Calculated properties

We ran DFT-PBEsol on ZrTiGe2O8 (I-4m2, No. 119) and found that its hole mass (harmonic mean over directions) is 2.397 m_e.
We ran SCAN on clinopyroxene TiNaSi2O6 (+1.5% uniaxial strain along [100]) and found that its computed band gap is 0.2 eV.
When AgYLiP2 (Pmmm, No. 47) (+2% uniaxial strain along [010]) is calculated with DFT-r2SCAN, the computed band gap is 0.0 eV.
We ran DFT-r2SCAN on LiLaMn2F8 (I422) and found that its computed gap between filled and empty bands at the mesh's k-points, which can be wider than the band gap (0 if under 0.1 eV) is 3.87 eV.
When cubic Laves phase Al2Lu (Fd-3m, No. 227) is calculated with DFT-PBEsol (remark: without LO-TO splitting), the highest zone-center phonon is 432 cm-1.
When TaLuO4 (P2/c, No. 13) (+1.5% biaxial strain in the (001) plane) is calculated with PET-OMAD-S (machine-learned potential), the energy relative to the unstrained cell is 3.443 meV/atom and the mean in-plane stress, positive in tension is 2.934 GPa.
When AlInCdO4 (Imma, No. 74) (+3.38% shear strain between [001] and [100]) is calculated with HSE06@PBE, the computed smallest direct gap is 2.852 eV.
When La3YO6 (Pm) is calculated with DFT-HSE06, the computed smallest direct gap is 5.524 eV.